Crystal & System & Theory & Remark & Mg 2p3/2 binding energy (referenced to the vacuum level of the adsorbate-free surface, calibrated to one measured line) [eV] \\
\hline
MgO(100) (clean surface) & surface Mg atom (bonded to 5 O; 2.2 Å below the adsorbate-free surface's top heavy atom) beside the adsorbed product of the step SiMe3(NMe2) → SiMe3* + NMe2*, coverage = 0.71/nm2 & HSE06 ΔSCF on r²SCAN+rVV10 geometries & its lab check passed, but had no case like this; its calibration, in a metal, may not carry over; the product may have lower forms & 53.60 \\